rhombohedral ordered Mg0.4Zn0.6O in R3m, neutral vacancy on the Zn sublattice (V_Zn) (site 1 of 3), vs. pure elements, 30 atoms/cell
functional: PBE+D3
remark: doubtful: it includes the strain energy of another functional's geometry
energy of formation: 6.08 eV

monoclinic K6CTe in C2/m
functional: PBEsol
lattice parameter along the a axis: 9.549 Å
b: 5.501 Å
D_calc: 1.712 g cm⁻³
mean nearest-neighbor separation: 3.113 Å
mean nearest-neighbour (NN) distance of tellurium for a coordination number of 6: 3.409 Å

cubic IrSi (iridium monosilicide) in P213, (001) surface, 7.1 Å thick
functional: r²SCAN
calculated band gap: 0.00 eV

HfSiTe (hafnium silicon telluride), two-dimensional crystal, biaxially strained in-plane by +0.5%
functional: WC
remark: doubtful
density of states within about 0.4 eV of the Fermi energy: 0.273 states/eV per atom

Pd7Ga3 in C2/m, (010) surface, 4.1 Å film
functional: vdW-DF
remark: doubtful: it includes the strain energy of another functional's geometry
surface energy per unit area: 1.22 J/m^2

(110) tetragonal CoRh surface in P4/mmm, 7.5 Å thick
functional: LDA
density of states within about 0.2 eV of the Fermi energy: 1.723 states/eV per atom
spin polarisation in the vicinity of the Fermi level: -17.92 %
maximum site-projected spin moment: 1.786 Bohr magnetons

rhombohedral CoPtSi4 in R-3m, substitutional Ga impurity at the Pt site (Ga_Pt), x_Ga = 14.3%
functional: PBE
density of states within about 0.4 eV of the Fermi energy: 0.234 states/eV per atom

trigonal AuCuSn2 in P3m1, substitutional Zn impurity at the Cu site (Zn_Cu) (site 3 of 3), substitution level 1/9
functional: r²SCAN
remark: doubtful: it includes the strain energy of another functional's geometry
substitution energy: 0.10 eV

orthorhombic ordered Ga0.2Al0.8As in Imm2, neutral vacancy on the As sublattice (V_As) (next to 2 Al and 2 Ga), vs. pure elements, 30 atoms/cell
functional: LDA
energy of formation: 3.66 eV

Nb2WCN2 in Amm2, (010) surface, 17.7 Å film
functional: PBE
surface energy per unit area: 2.94 J/m^2

(10-10) L11 NiCu surface in R-3m, 4.3 Å thick
functional: MACE-MPA-0 (machine-learned potential)
surface energy per unit area: 1.87 J/m^2

orthorhombic Ta2O5 (tantalum(V) oxide) in Pbam
functional: r²SCAN+rVV10
remark: doubtful: it includes the strain energy of another functional's geometry
enthalpy of formation: -2.99 eV per atom
experimental value: Ta2O5 (phase not stated): formation enthalpy -488.8 kcal/mol (298 K, combustion calorimetry)